{"formula": "rhombohedral IrSn₃PO₄", "sg": "R3", "case": "element: Sn", "xc": "r2SCAN", "maximum isomer shift difference Δδ between ¹¹⁹Sn sites [mm/s]": 0.00, "¹¹⁹Sn QS [mm/s]": 5.30}